1. InP (indium phosphide) (F-43m, #216), interstitial H at the perfect screw dislocation, Burgers vector 1/2⟨110⟩, line along ⟨110⟩, core structure: glide set, reconstructed with a double period, one defect per 16.7 Å of line: dielectric-dependent r2SCAN hybrid on r2SCAN geometries (remark: the same calculation in r2SCAN missed its lab check in Si) binding energy to the dislocation (positive if they attract, charge +1) 1.06 eV
2. wet-etch step in which aqueous F⁻ breaks the Si-O bond of the SiO2 cluster model Si(OSiH3)F2-OSiH3, 6 additional explicit water molecules, 1 M etchant, associative mechanism: r2SCAN-D4/SMD//B3LYP-D4 (remark: this method missed its lab check; in ωB97M-V/SMD it lies below a neighboring minimum, so is no barrier from that side) Gibbs energy of the first transition state relative to the separated reactants (Si-F forms, 25 °C) 10.4 kJ/mol
3. bare Mo(110), Zn atom (in CH3Zn; bonded to C, and to 3 Mo of the surface) of reacted ZnMe2 (split into CH3Zn (on Mo) and CH3 (on Mo)), coverage 0.89 per nm²: PBEsol ΔSCF on r2SCAN+rVV10 geometries (remark: its lab check passed, but had no case like this; its calibration, in a metal, may not carry over; other products may be lower) core-level Zn 2p3/2 binding energy (from the Fermi level, calibrated to one measured line) 1020.95 eV
4. gas-phase abstraction Ir(Me-amd)(CO)2 + O → Ir(CH3NC(CH3)NCH2)(CO)2 + OH, Me-amd: N,N'-dimethylacetamidinate: ωB97X-D3(BJ) Hirshfeld charge on the Ir in the first product 0.03 e, O-H distance (new bond in the second product) 0.98 Å, O-H Mayer bond order (new bond in the second product) 0.99, Hirshfeld charge on the O in the second product -0.17 e
5. gaseous TiCpBr2, name: dibromo(cyclopentadienyl)titanium: G0W0@ωB97X-D3(BJ)//ωB97X-D3(BJ) (remark: not checked against measurements) binding energy of occupied level 1 (counted from the highest, with levels of like energy grouped) 8.2 eV, binding energy of occupied level 2 (counted from the highest, with levels of like energy grouped) 9.4 eV, binding energy of occupied level 3 (counted from the highest, with levels of like energy grouped) 10.1 eV, binding energy of occupied level 4 (counted from the highest, with levels of like energy grouped) 10.5 eV, binding energy of occupied level 5 (counted from the highest, with levels of like energy grouped) 10.7 eV, binding energy of occupied level 6 (counted from the highest, with levels of like energy grouped) 10.8 eV
6. amorphous In-Ga-Zn-O (In:Ga:Zn = 1:2:1), Ga atom (bonded to 4 O; 3.52 Å from the defect) at an O vacancy (charge +2; the missing O was bonded to 1 In, 1 Ga and 2 Zn; nearest metals Ga at 2.5 Å, In at 2.6 Å, Zn at 2.6 Å, Zn at 3.4 Å and Ga at 3.5 Å): r²SCAN (remark: such values missed their lab check; a learned potential made the glass) quadrupole coupling C_Q of ⁷¹Ga -21.8 MHz, field-gradient asymmetry η 0.27
7. La at the Cu(111)/TiN(111) coincidence interface with N-terminated TiN, A = 0.66 nm² per solute, coincidence lattice of 4:3 surface meshes, azimuthal rotation 30°, TiN strained by -2.4% and -2.4%: r²SCAN (remark: this method missed its lab check; an idealized interface, with no sites tried inside the TiN; may depend strongly on the coverage; the two sides sheared, so it depends on the coverage) Rice-Wang change in the work of separation per solute atom (negative if embrittling) (solute on the TiN fracture surface) -5.50 eV, change in the work of separation per area (solute on the TiN fracture surface) -1.33 J/m²
8. AlH2(EtCp) adsorbed on Al-terminated NiAl(100): rev-vdW-DF2 (remark: this method missed its lab check; an adsorbate's ring lies on the surface, and has nearly left its metal) adsorption energy (negative if bound) -3.49 eV, formation energy (against Al(s), CH4(g) and H2(g)) 4.23 eV
9. H_i in a-In-Ga-Mg-O (In:Ga:Mg = 1:1:1), sample #5, 154 atoms: HISS (remark: a learned potential made the glass; the activation energy is too high, to judge by measurements on In-Ga-Zn oxides) long-range migration barrier from the deepest site (charge +1) 2.05 eV
10. beta-gallium oxide, (Li_Ga–Ca_Ga) defect complex, lowest formation energy configuration for each q: DD-r2SCAN (remark: not checked against measurements) relaxation volume (charge 0) 13.2 Å³
11. normal spinel magnesium aluminate, point defect Si_i: DD-RSH-CAM (remark: a lower state may be missing; this method missed its lab check) lowest stable charge -2 e
12. reconstructed amorphous Al2O3 with OH, then OH replaced by F at 5.4 per nm², recoil ejection of AlF from the surface, AlF given 12.31 eV along the outward surface normal as one unit, bound by 2 Al-O and 2 Al-F bonds, Al 1.39 Å beneath the top atom, 1.11 nm² cell, T = 0 K, one MD run, leaving fragment counted as the kicked atoms and any ligands that stayed on them, without those that detached: r2SCAN molecular dynamics (remark: a learned potential made the glass) greatest force pulling the departing fragment back 5.72 eV/Å, rise of the departing fragment at the greatest force 1.76 Å
13. NbN (niobium nitride) (P-6m2, #187), point defect Ir_i: RPBE on r2SCAN geometries (remark: not checked against measurements) solution energy (against bulk Ir) 10.67 eV
14. Pca2_1 Hf0.5Zr0.5O2 (101) slab in vacuum (8 cation layers), polar axis c, Hf and Zr in alternate planes, with 1 × (O replaced by N on the positive face and O replaced by F on the negative face) per 37 Å² cell: LDA on r2SCAN+rVV10 geometries (remark: not checked against measurements; the bare film is only metastable) energy change from the bare film (per pair of charges put on the faces, taking up HF and NH3 and giving off H2O, negative if favorable) -0.053 eV
15. unsupported (100) film of bct (P42/mnm) AlN, 6 cation layers thick, orientation referred to a 5.3 Å × 5.3 Å × 3.1 Å cell, 2×1 periodic cell, after adsorption of 3 H2O per 33 Å² on each face: r2SCAN+rVV10 (remark: not checked against measurements) mean bond length in cation layer 1 (counted from the surface, mean of both faces) 1.858 Å, mean bond length in cation layer 2 (counted from the surface, mean of both faces) 1.882 Å, mean bond length in cation layer 3 (counted from the surface, mean of both faces) 1.882 Å
16. hydroxylated rutile SnO2(110), with 4.7 terminal OH and 4.7 bridging OH per nm², ordered monolayer of the silanetriol C8H20O3Si (O-H* + R-Si(OH)3 → O-Si(OH)2R* + H2O, R = octyl), grafting density 3.11 molecules/nm², 2 per simulation cell: rev-vdW-DF2 (remark: this kind of calculation missed its lab check; sensitive to the slab's thickness; the silanes aren't cross-linked) monolayer thickness (from the uncoated surface's top atom to the molecules', not counting H) 7.3 Å
17. dissociation of adsorbed Al(CH3CH(CH2)CH3)(ethylcyclopentadienyl) into adsorbed Al(ethylcyclopentadienyl) and adsorbed CH3CH(CH2)CH3 on the Al/Ru-terminated (110) surface of RuAl: optB88-vdW//rev-vdW-DF2 (remark: the same calculation in rev-vdW-DF2 missed its lab check; an adsorbate's ring lies on the surface, and has nearly left its metal) activation barrier from the adsorbed reactant 0.61 eV
18. SiO2 (amorphous, surface OH: 4.1 nm⁻²), band of the O-H stretch of hydrogen-bonded OH bonded to Si (the lower in wavenumber of 2 such; one mode per cell) at the reacting site before the step O-H* + Si(nPr)(OMe)3 → O-Si(OMe)3* + C3H8, computational cell 1.5 nm² in area: rev-vdW-DF2 (remark: not checked against measurements; one small patch, and a learned potential made the glass) infrared intensity (per cell, field normal to the surface) 0.0 km/mol
19. interstitial F in amorphous InGaZnO4, mean over sites: r²SCAN (remark: a learned potential made the glass; not checked against measurements; a lower hop is often missed; one hop doesn't show how mobile it is) lowest single-hop barrier (charge -1, F moves to another place) 1.05 eV
20. H3PO4-assisted hydrolysis of the Ge–Ge bond in the germanium cluster model GeH2(OH)-GeH3 in aqueous solution, microsolvated by 3 additional H2O, c(etchant) = 1 mol/L, direct path without an adduct: ωB97M-V/SMD//B3LYP-D4 (remark: this method missed its lab check; ωB97M-V's barriers for Ge and SiGe are far above those from measured etch rates) Gibbs energy barrier at 25 °C (largest rise from the reactants or any minimum reached first) 154.5 kJ/mol, log10 of the Eyring rate per bond in s⁻¹ (25 °C, 1 mol/L of etchant) -14.3, log10 of the second-order Eyring rate constant per bond in L mol⁻¹ s⁻¹ (25 °C, dilute limit) -14.3
21. a shorted capacitor of polar (Pca21) HfO2 (001) between Ti-ended TiB2(0001) electrodes, 8 cation planes thick, AlB2-type TiB2 strained to fit the film, abrupt single-domain model, polarization counted from cubic fluorite, at the interface that the polarization points away from: r2SCAN+rVV10 (remark: not checked against measurements) distance from the film's outermost cations to the electrode's first plane 2.80 Å, buckling of the electrode's first plane 0.11 Å, Bader charge of the nearer half of the electrode 6.04 e/nm², mean Bader charge of the film's outermost O -1.40 e, greatest height of the film's O beyond its outermost cations 1.59 Å
22. amorphous In-Ga-O with In:Ga = 1:2, O atom (of a hydroxyl; neighbours Ga at 1.91 Å (which has 4 O), In at 2.29 Å (6 O), In at 2.33 Å (6 O); H at 0.991 Å; 0.99 Å from the defect) at interstitial H (charge +1; as a hydroxyl; nearest metals Ga at 2.4 Å, Ga at 2.5 Å, In at 2.5 Å, Ga at 2.6 Å and In at 2.8 Å): LAK with a full core hole on r2SCAN geometries (remark: such values missed their lab check; a learned potential made the glass) shift of the onset of the O K-edge absorption (relative to the same atom without the defect) 2.27 eV, shift of the centroid of the O K-edge absorption (relative to the same atom without the defect) 0.97 eV
23. adatom of H on free-standing monolayer WSe2 (2H) under 2% biaxial compression: r2SCAN+rVV10 with spin–orbit coupling (remark: the same atoms are lower as another defect; such values missed their lab check) transition level above valence band (+1/0) 0.39 eV, transition level below conduction band (+1/0) 1.04 eV, transition level relative to the vacuum level (+1/0) -4.64 eV, transition level above valence band (0/-1) 1.22 eV, transition level below conduction band (0/-1) 0.20 eV, transition level relative to the vacuum level (0/-1) -3.81 eV
24. hydroxylated monoclinic HfO2(-111) with 2.3 terminal and 2.3 bridging OH/nm², reaction O-H* + Cu(hfac)(vtms) → O-Cu(vtms)* + Hhfac (first ligand exchange; vtms = vinyltrimethylsilane), slab model with a 1.31 nm² lateral cell: rev-vdW-DF2//r2SCAN+rVV10 (remark: not checked against measurements; a bond of the adsorbed molecule has already changed; other bonds change too) adsorption energy before reaction (negative if bound) -1.51 eV
25. rhenium at the coincidence-lattice interface of copper (111) with the nitrogen-terminated (0001) face of WC-type TaN, A = 0.66 nm² per solute, coincidence lattice of 4:3 surface meshes, azimuthal rotation 30°, TaN strained by -0.6% and -0.6%: r²SCAN (remark: this method missed its lab check; an idealized interface, with no sites tried inside the TaN; the fracture surfaces are metastable) Rice-Wang change in the work of separation per solute atom (negative if embrittling) (solute on the Cu fracture surface) 1.04 eV, change in the work of separation per area (solute on the Cu fracture surface) 0.25 J/m²
26. amorphous In-Zn-O with In:Zn = 2:1, O atom (bonded to 4 In; 2.16 Å from the defect) at interstitial H (charge -1; as a hydroxyl; nearest metals Zn at 2.3 Å, In at 2.5 Å, In at 2.7 Å, In at 2.8 Å and In at 2.9 Å): LAK on r2SCAN geometries (remark: such values missed their lab check; a learned potential made the glass; it may ionize in a larger cell; metals trap two of the electrons, and in HSE06 such forms are almost never as stable as charge +1) quadrupole coupling C_Q of ¹⁷O 3.70 MHz
27. β-Si3N4(0001) with 6.0 NH2 and 6.0 NH per nm², reaction N-AlCl2* + NH3 + NH3 → N-AlCl(NH2)* + NH3·HCl (co-reactant's ligand exchange; following N-H* + AlCl3 → N-AlCl2* + HCl; the grafted Al is bonded to one N and two NH2 of the surface), 1.50 nm² cell: r2SCAN+rVV10 (remark: this method missed its lab check on barriers; other bonds change too; the saddle covers only part of the step) activation barrier (from an intermediate) 0.51 eV, transition-state energy (relative to the separated reactants) -0.41 eV, reverse barrier (from an intermediate) 0.69 eV
28. amorphous In-Ga-Zn-O (In:Ga:Zn = 4:1:1), In atom (bonded to 6 O at 2.08 to 2.61 Å), quenched structure 7, no defects: r2SCAN with semicore states (remark: such values missed their lab check, which had only other elements; a learned potential made the glass) quadrupole coupling C_Q of ¹¹⁵In 288 MHz
29. gaseous Hf(OMe)4(NMe3)⁺, doublet, in loosely held pieces, cation of: tetramethoxo(trimethylamine)hafnium: ωB97X-D3(BJ) shortest Hf-O distance 1.905 Å, Hf-N distance 3.664 Å
30. cubic yttrium oxide (Ia-3, #206), (Ge_Y–F_O) defect complex, +2 charge state, on the yttrium site with 6 oxygen neighbors between 2.25 and 2.33 Å: r²SCAN Bader charge of O (one atom 1.9 Å from the defect's centre) -1.38 e, Bader charge of O (mean over 2 atoms 2.0 Å from the defect's centre) -1.40 e, Bader charge of Y (one atom 2.7 Å from the defect's centre) 2.22 e, Bader charge of Y (mean over 2 atoms 2.8 Å from the defect's centre) 2.22 e, Bader charge of O (one atom 3.2 Å from the defect's centre) -1.40 e, Bader charge of O (mean over 2 atoms 3.4 Å from the defect's centre) -1.45 e
31. fully OH-capped 4H-SiC(0001) surface, one OH per topmost Si, ordered monolayer of the silanetriol C7H10O3Si (O-H* + R-Si(OH)3 → O-Si(OH)2R* + H2O, R = benzyl), grafting density 4.07 molecules/nm², 2 per simulation cell: optB88-vdW on rev-vdW-DF2 geometries (remark: this kind of calculation missed its lab check; on the hexagonally stacked one of this polytype's two terraces; such changes were mostly too negative; the silanes aren't cross-linked; the uncoated slab has two close forms, which differ in work function) change in work function on coating (the step in the vacuum level, with no band bending) 1.06 eV
32. reaction Ni(tmeda)Cl2* → NiCl2* + tmeda* on Ni/Si-terminated NiSi(111) precovered with 2.6 N(CH3)2 per nm², 1.54 nm² cell, tmeda: tetramethylethylenediamine: harmonic transition-state theory on optB88-vdW//rev-vdW-DF2 (remark: the same calculation in rev-vdW-DF2 missed its lab check on clean surfaces' barriers; the path may rise further; any barrier to entering the layer is left out; only an estimate, as no saddle converged; may be too fast, as any rise to the separated fragments isn't counted) log10 of the reaction probability per collision from the gas (300 °C, if the layer doesn't block it) 0.0